DFT results

Calculations on a (110) slab of tetragonal SrSiAs2 (I-42d) (5.0 Å slab) with r2SCAN yield a theoretical minimum direct energy gap of 1.606 eV. With PBEsol, we obtain for trigonal Ra4Mg4Sb3PH4 (P3m1) an E_form of -0.70 eV per atom. Calculations on a (010) slab of orthorhombic Ag2CuZn3 (Cmmm) (19.0 Å slab) with HSE12 (remark: doubtful: it includes the strain energy of another functional's geometry) yield a surface energy of 1.10 J/m². Calculations on a (10-10) slab of hexagonal Nb2FeGa3 (P6_3/mmc) (8.7 Å slab) with PET-OMat-S (machine-learned potential) yield a surface energy of 1.46 J/m². Calculations on a (11-20) slab of trigonal ordered In0.5Al0.5P0.5Sb0.5 (P3m1) (10.6 Å slab) with HSE06 yield an E_vac − E_VBM of 5.13 eV. Calculations on a (100) slab of tetragonal SrB2C2 (I4/mcm) (10.8 Å slab) with PBEsol yield a surface energy of 2.09 J/m². Calculations on Ga replacing Ge (next to 1 Ge and 3 Si) in orthorhombic GeSi2 (Amm2) (site fraction 1/12) with r2SCAN yield a theoretical largest gap near E_F of 0.337 eV and a theoretical energy gap between occupied and unoccupied states of 0.000 eV. Calculations on tetragonal Zr2InGa2 (P4/mbm) with LDA yield a density of electronic states g(E) within roughly 0.4 eV on either side of the Fermi level of 0.479 states/eV per atom.